Crystal	Space group	System	Method	Remark	Result
Ba (elemental barium)	#63	lattice constants a < c < b	PBEsol + Boltzmann transport with electron-phonon scattering	the same calculation in r2SCAN missed its lab check on Hall coefficients for a constant mean free path; the structure isn't fully relaxed; the lattice has imaginary phonons at 295 K in one or more functionals; the phonons aren't converged	ordinary Hall effect (OHE) coefficient in a weak a-axis magnetic field at 295 K (negative for electrons) 5.37 ×10⁻¹⁰ m³/C; ordinary Hall coefficient R0 at 295 K in a weak field parallel to b (negative for electron-like carriers) 5.35 ×10⁻¹⁰ m³/C; weak-field ordinary Hall constant at 295 K for a c-axis field (positive if hole-like) 13.6 ×10⁻¹⁰ m³/C; low-field ordinary Hall constant at 295 K, averaged over field directions (positive if hole-like) 8.12 ×10⁻¹⁰ m³/C; μ_Hall (295 K, e-ph scattering only, from direction-averaged quantities) 13 cm² V⁻¹ s⁻¹
monoclinic HfO2	P21/c	interstitial C, net spin 0 μB at charge +4 and 1 μB at charge +3, in a metastable form at charge +3	HISS + one-dimensional multiphonon theory with HSE06 coupling	one charge is never the lowest (negative U); the carrier changes its orbital on the way; from an extrapolated curve; near or past the s-wave limit, so it only shows fast capture; such values missed their lab check badly, and real capture can be far faster	direct nonradiative multiphonon electron capture cross section at T = 300 K, initial charge state +4 5e-13 cm²
MoOCl₂/MoSi₂(110) (tetragonal phase, Mo/Si-terminated)	-	-	r2SCAN+rVV10//rev-vdW-DF2	the same calculation in rev-vdW-DF2 missed its lab check on binding energies	adsorption free energy in the harmonic approximation at 200 °C and 10 Pa -3.02 eV; adsorption free energy in the harmonic approximation at 300 °C and 10 Pa -2.70 eV; adsorption free energy in the harmonic approximation at 400 °C and 10 Pa -2.39 eV
surface reaction CH₂CCHC(CH₂)O* → CH₂CCHCCH₂* + O* on the Si-terminated PtSi(011) surface (axes b < a < c)	-	-	harmonic transition-state theory on rev-vdW-DF2	this method missed its lab check on barriers; the surface itself rearranges	log10 of the backward rate constant in site⁻¹ s⁻¹ at 300 °C and unit coverages 2.6
solid Zn(tmeda)(C3H9SiTe)2 (C3H9SiTe has SMILES C[Si](C)(C)[Te-])	-	molecular crystal, space group P21/c, 4 formula units per primitive cell, an ordered model of a disordered crystal	r2SCAN+rVV10//rev-vdW-DF2	the same calculation in rev-vdW-DF2 missed its lab check on differences between like compounds	ΔE_sub (static, no vibrations) 141.8 kJ mol⁻¹; ΔH_sub(298 K) estimated as ΔE_static − 2RT 136.9 kJ mol⁻¹
the gas-phase reaction GaMe2(acac) → GaMe2 + acac	-	acac: acetylacetonato	a collision-limit estimate on ωB97M-V//PBE0-D3(BJ)	not checked against measurements	maximum possible log10 k∞ at 200 °C, k∞ in s⁻¹ -29.2; maximum possible log10 k∞ at 300 °C, k∞ in s⁻¹ -20.5; maximum possible log10 k∞ at 400 °C, k∞ in s⁻¹ -14.4
AlN (aluminium nitride)	-	migration of the Pd interstitial, path: the lowest for long-range travel within one plane, charge 0	DFT (PBEsol)	not checked against measurements	lowest principal value of the elastic dipole difference, saddle point minus orientation-averaged ground state (positive = expansive) 0.3 eV; middle eigenvalue of ΔP = P_saddle − ⟨P_ground state⟩, with ⟨ ⟩ the average over orientations (positive for lattice expansion) 3.4 eV; largest eigenvalue of ΔPij = Pij(saddle) − ⟨Pij(ground state)⟩ averaged over orientations (positive for lattice expansion) 7.6 eV
Si₃N₄ (trisilicon tetranitride)	#176	β-Si₃N₄ prototype, sheared along [2-1-10] on (01-10), all other stresses zero	r2SCAN meta-GGA	-	ε⊥ (normal to the slip plane) at shear strain γ = 1.4% 0.0 %; ε⊥ (normal to the slip plane) at shear strain γ = 3.5% 0.0 %; ε⊥ (normal to the slip plane) at shear strain γ = 7% 0.0 %; ε⊥ (normal to the slip plane) at shear strain γ = 10.5% 0.1 %; ε⊥ (normal to the slip plane) at shear strain γ = 14% 0.2 %; ε⊥ (normal to the slip plane) at shear strain γ = 17.5% 0.2 %